hexagonal ordered TiCl1.5Br1.5 [P-62m], neutral point defect v_Br, 24-atom supercell | rev-vdW-DF2 | density of states within about 0.4 eV of the Fermi level: 0.982 states/eV per atom
orthorhombic ordered In0.5Ga0.5P0.5Sb0.5 [I2_12_12_1], neutral point defect Ga_In, 32-atom supercell, referenced to the pure elements | r²SCAN | defect formation energy: -0.10 eV
tetragonal AlPt2ScCa [I-4m2], neutral point defect H_i, 25-atom supercell | r2SCAN+rVV10 | density of states within about 0.4 eV of the Fermi level: 0.503 states/eV per atom
orthorhombic CuLaBaS2Se [Cmcm], point defect P_Se, 1 out of 6 | DD-PBE0 | calculated widest gap near the Fermi level: 1.165 eV | net spin moment of the cell: 1 μB | largest spin moment on one atom: 0.252 μB